DFT (r2SCAN) predicts that FK$_3$O (space group R$\bar{3}$) has a formation energy of -1.8 eV per atom.
r2SCAN+rVV10 predicts that IrP$_2$ (space group P2$_1$/c) has a net magnetic moment of 0.0 μB per atom.